Computed values

| crystal | case | theory | remark | result |
|---|---|---|---|---|
| V-doped InGaZnO4 (R3m, 11.1% of Ga sites substituted, 1.4×10²¹ cm⁻³) | crystal with Ga and Zn in separate layers, periodic array of neutral dopants, at the undoped r2SCAN lattice, site symmetry m, no spin-orbit coupling | r²SCAN | not checked against measurements; another form is close in energy, and other methods may prefer it; one dopant per cell can't show mixed charge states | number of free carriers each dopant contributes to the host bands 0.00 |
| BAs (F-43m) with O on 6.25% of the As sites (2.3×10²¹ cm⁻³) | periodic array of neutral dopants, at the undoped r2SCAN lattice, site symmetry mm2, no spin-orbit coupling | HSE06 on r2SCAN geometries | not checked against measurements; one dopant per cell can't show mixed charge states | number of free carriers each dopant contributes to the host bands 0.00 |
| Si3Ge (space group P-4m2) with 4.17% of the Si atoms replaced by Pb (1.5×10²¹ cm⁻³) | ordered alloy, periodic array of neutral dopants, site beside 2 Si and 2 Ge, at the undoped r2SCAN lattice, site symmetry mm2, no spin-orbit coupling | TASK on r2SCAN geometries | not checked against measurements; another form is close in energy, and other methods may prefer it | number of free carriers each dopant contributes to the host bands 0.00 |
| InAlP2 (P-4m2) with Ge on 3.12% of the Al sites (3.4×10²⁰ cm⁻³) | ordered alloy, periodic array of neutral dopants, at the undoped r2SCAN lattice, no spin-orbit coupling | TASK on r2SCAN geometries | not checked against measurements; one dopant per cell can't show mixed charge states | number of free carriers each dopant contributes to the host bands 0.00 |
| GaSb (F-43m) with P on 3.12% of the Sb sites (5.5×10²⁰ cm⁻³) | periodic array of neutral dopants, at the undoped r2SCAN+rVV10 lattice, no spin-orbit coupling | r²SCAN | not checked against measurements | number of free carriers each dopant contributes to the host bands 0.00 |
| Zn2SnO4 (P4122) with Ge replacing 25% of the Sn atoms, i.e. 3.1×10²¹ Ge atoms per cm³ | periodic array of neutral dopants, at the undoped r2SCAN lattice, no spin-orbit coupling | r²SCAN | not checked against measurements | number of free carriers each dopant contributes to the host bands 0.00 |
| Zr-substituted cubic SrTiO3 (Pm-3m) ([Zr] = 2.1×10²¹ cm⁻³, 12.5% of Ti sites) | periodic array of neutral dopants, at the undoped r2SCAN lattice, no spin-orbit coupling | HSE06 on r2SCAN geometries | not checked against measurements; forms that distort the whole host were lower | number of free carriers each dopant contributes to the host bands 0.00; calculated HOMO–LUMO gap of the doped supercell over the sampled k-points 3.429 eV |
| cubic SrTiO3 (Pm-3m) with Si on 3.7% of the Ti sites (6.2×10²⁰ cm⁻³) | periodic array of neutral dopants, at the undoped r2SCAN lattice, no spin-orbit coupling | TASK on r2SCAN geometries | not checked against measurements | number of free carriers each dopant contributes to the host bands 0.00 |